formula	space group	system	theory	remark	result
CsRbSe	F4̄3m	-	DFT (LDA)	-	GH 5.98 GPa; E_Hill 16.32 GPa; C11 31.57 GPa; C12 14.28 GPa; C44 4.66 GPa
Au₂GeHgSSe₂Te	P1	-	SG4	-	theoretical Eg^dir 0.666 eV
C₂Hf₃N₂V	P4mm	-	DFT-PBEsol	-	volume per atom 11 Å³ per atom
Nb2IrCo3	R-3m	on the lattice of Zr2IrCo3	DFT-PBEsol	-	density of electronic states g(E) within roughly 0.2 eV on either side of the Fermi level 1.586 states/eV per atom; spin polarisation of the electronic states near the Fermi level -12.75 %; largest local spin magnetic moment μ_spin 0.611 μ_B
Ba₆GaInO₁₀	I4̄2m	biaxially strained by -1.5% in the (001) plane	DFT-r2SCAN	-	density of electronic states g(E) within roughly 0.4 eV on either side of the Fermi level 1.045 states/eV per atom; strain energy 2.588 meV/atom; ⟨σ∥⟩ (tension positive) -1.698 GPa
AgAuIr₂Sn₈	I4/mmm	-	MACE-MPA-0 (machine-learned potential)	-	volume per atom 24 Å³ per atom
F₂KO₂	C2/m	-	DFT-PBEsol	-	density of electronic states g(E) within roughly 0.2 eV on either side of the Fermi level 0.638 states/eV per atom
AgTi	Pmma	biaxially strained by -1.2% in the (010) plane	LDA+SOC	-	density of electronic states g(E) within roughly 0.2 eV on either side of the Fermi level 1.367 states/eV per atom; largest local spin magnetic moment μ_spin 0.513 μ_B; largest orbital moment magnitude on any atom 0.005 μ_B
AgC₂F₆O₆Se₂	P1̄	-	DFT-r2SCAN	-	density of electronic states g(E) within roughly 0.4 eV on either side of the Fermi level 0.155 states/eV per atom
NbPSnW	Imm2	-	DFT-HSE06	-	volume per atom 17 Å³ per atom
InNiSb	F4̄3m	-	HSEsol	-	theoretical band gap Eg 0.0 eV
MoPt2-type Pt₂W	-	-	DFT-HSE06	-	formation enthalpy -0.4 eV atom⁻¹
TiAl3-type Ga₃Nb	-	+0.8% uniaxial deformation along [001]	HSEsol	-	density of electronic states g(E) within roughly 0.2 eV on either side of the Fermi level 0.099 states/eV per atom; strain energy 0.871 meV/atom; uniaxial normal stress (compression negative) 2.259 GPa
AgNaTe	Cmme	-	DFT (LDA)	without LO-TO splitting	highest optical phonon frequency at Γ 211 cm-1
IrZn6	Fm-3m	-	vdW-DF-cx	-	volume per atom 15 Å³ per atom
TaNb2Mn	Immm	-	DFT-HSE06	-	density of electronic states g(E) within roughly 0.2 eV on either side of the Fermi level 0.430 states/eV per atom; mean Fermi velocity ⟨vF⟩ 6.266 10⁵ m/s